We ran GGA-PBEsol on a (010)-oriented surface of CdAs [Pbca] (7.8-Å-thick slab) and found that its electron affinity is 3.97 eV. When a (11-20)-oriented surface of ordered CdS0.5Se0.5 [P3m1] (4.2-Å-thick slab) is calculated with GGA-PBEsol, the electron affinity is 3.77 eV. When a (110)-oriented surface of zincblende AlAs [F-43m] (12.2-Å-thick slab) is calculated with r²SCAN, the electron affinity is 4.24 eV. Experiment gives AlAs (zincblende, F-43m) an electron affinity of 3.5 eV (298 K). We ran r²SCAN on a (11-20)-oriented surface of BaAgBi [P63/mmc] (7.4-Å-thick slab) and found that its electron affinity is 3.63 eV.